rock-salt CdO, copper-for-cadmium substitution, substituted fraction x = 1/16 by SevenNet-0 (machine-learned potential) -> substitution energy 1.5 eV
Ni5Si (No. 59), (001) surface plane, 9.8 Å slab by WC -> theoretical band gap 0.0 eV
Pt6NbAl8 (No. 8), closely spaced impurity pair by PBEsol+DMFT -> largest lasting moment of a d shell in the paramagnet 0.351 μB, largest instantaneous moment of a d shell 1.731 μB
TlFeSe2 (No. 12) by r2SCAN-L (remark: not the ground state; doubtful) -> density of states within about 0.2 eV of the Fermi level 0.649 states/eV per atom
Ru6CoAg (P4/mmm), Zn substituting for Ag, 1 in 4 by DFT-HSE06 -> density of states within about 0.4 eV of the Fermi level 0.851 states/eV per atom
Co3Ga4 (No. 166), iridium-for-cobalt substitution (11-fold site), substituted fraction x = 1/12 by DFT-PBEsol -> density of states within about 0.4 eV of the Fermi level 0.700 states/eV per atom
Rb4IrO4 (No. 12), (010) surface plane, 6.5 Å slab by DFT-HSE06 (remark: doubtful: two programs disagree under PBEsol) -> largest spin moment on one atom 1.401 μB
Pd6Ge2Sb (No. 189), (10-10) surface plane, 6.2 Å slab by HSE03 (remark: doubtful) -> work function 4.5 eV
AgHg2InS4 (I-42m), neutral O interstitial, 32-atom cell, from the pure elements by DFT (LDA) (remark: doubtful: it includes the strain energy of another functional's geometry) -> formation energy -0.6 eV
PtPdSn4 (P4/mmm), Au substituting for Pt, 1 in 4 by PET-OMat-S (machine-learned potential) -> substitution energy 1.0 eV
Ti4Pt5Zn (No. 123), (110) surface plane, 7.9 Å slab by r2SCAN+SOC -> density of states within about 0.2 eV of the Fermi level 0.860 states/eV per atom
Ta3Nb2TiC6 (No. 2), boron-for-carbon substitution (next to 2 Nb, 3 Ta and 1 Ti), substituted fraction x = 1/12 by HISS -> density of states within about 0.4 eV of the Fermi level 0.259 states/eV per atom
Zr2VTe6, neutral tellurium vacancy (next to 3 Zr) in a sheet, 27-site supercell by DFT (LDA) (remark: doubtful) -> work function 4.9 eV
InGaAlSb3 (No. 38) by DFT-PBEsol -> density of states within about 0.4 eV of the Fermi level 0.354 states/eV per atom
Y3Cu2Ga9 (No. 12), neutral copper vacancy, 28 atoms per supercell, pure elements as reference by MACE-MPA-0 (machine-learned potential) -> formation energy 0.6 eV
La3AgO6 (P2/m), (110) surface, 12.7 Å film by r2SCAN+D3(BJ)-ATM -> ionization energy 5.6 eV